Calculated properties

delafossite-type copper tantalum nitride by r²SCAN+rVV10 => vertical energy gap from the conduction band edge to the next band up 2.84 eV, minimum energy spacing between the highest and second-highest valence bands near the band edge 0.00 eV, m_h* along the lightest direction 0.34 m_e, effective hole mass m_h* along the direction of largest mass 0.59 m_e, splitting between the spin-up and spin-down valence band maxima 0.00 eV, energy separation between the highest and second-highest valence bands at the VBM k-point 0.00 eV
scheelite-type thorium germanate by r2SCAN meta-GGA => vertical energy gap from the conduction band edge to the next band up 0.90 eV, minimum energy spacing between the highest and second-highest valence bands near the band edge 0.00 eV, m_h* along the lightest direction 2.76 m_e, effective hole mass m_h* along the direction of largest mass 4.69 m_e, splitting between the spin-up and spin-down valence band maxima 0.00 eV, energy separation between the highest and second-highest valence bands at the VBM k-point 0.00 eV
Zn2TeO5 (C2/c) by r²SCAN+rVV10 => vertical energy gap from the conduction band edge to the next band up 2.78 eV, minimum energy spacing between the highest and second-highest valence bands near the band edge 0.22 eV, m_h* along the lightest direction 1.36 m_e, effective hole mass m_h* along the direction of largest mass 14.14 m_e, splitting between the spin-up and spin-down valence band maxima 0.00 eV, energy separation between the highest and second-highest valence bands at the VBM k-point 0.45 eV
glaserite-type K3ScV2O8 by r²SCAN+rVV10 => vertical energy gap from the conduction band edge to the next band up 0.00 eV, minimum energy spacing between the highest and second-highest valence bands near the band edge 0.00 eV, m_h* along the lightest direction 2.69 m_e, effective hole mass m_h* along the direction of largest mass 3.01 m_e, splitting between the spin-up and spin-down valence band maxima 0.00 eV, energy separation between the highest and second-highest valence bands at the VBM k-point 0.38 eV
rubidium aluminate (Fd-3m, #227) by r²SCAN+rVV10 => vertical energy gap from the conduction band edge to the next band up 2.88 eV, minimum energy spacing between the highest and second-highest valence bands near the band edge 0.00 eV, m_h* along the lightest direction 2.00 m_e, effective hole mass m_h* along the direction of largest mass 2.00 m_e, splitting between the spin-up and spin-down valence band maxima 0.00 eV, energy separation between the highest and second-highest valence bands at the VBM k-point 0.79 eV
Nd3Au3Bi4 (I-43d) by r²SCAN+rVV10 => vertical energy gap from the conduction band edge to the next band up 0.54 eV, minimum energy spacing between the highest and second-highest valence bands near the band edge 0.00 eV, m_h* along the lightest direction 1.19 m_e, effective hole mass m_h* along the direction of largest mass 1.19 m_e, splitting between the spin-up and spin-down valence band maxima 0.00 eV, energy separation between the highest and second-highest valence bands at the VBM k-point 0.00 eV
wurtz-stannite Li2CdGeO4 by r²SCAN+rVV10 => vertical energy gap from the conduction band edge to the next band up 2.85 eV, minimum energy spacing between the highest and second-highest valence bands near the band edge 0.00 eV, m_h* along the lightest direction 1.21 m_e, effective hole mass m_h* along the direction of largest mass 11.73 m_e, splitting between the spin-up and spin-down valence band maxima 0.00 eV, energy separation between the highest and second-highest valence bands at the VBM k-point 0.00 eV
Sm4O4Se3 (Amm2, #38) by r²SCAN+rVV10 => vertical energy gap from the conduction band edge to the next band up 1.73 eV, minimum energy spacing between the highest and second-highest valence bands near the band edge 0.06 eV, m_h* along the lightest direction 0.23 m_e, effective hole mass m_h* along the direction of largest mass 4.53 m_e, splitting between the spin-up and spin-down valence band maxima 0.00 eV, energy separation between the highest and second-highest valence bands at the VBM k-point 0.16 eV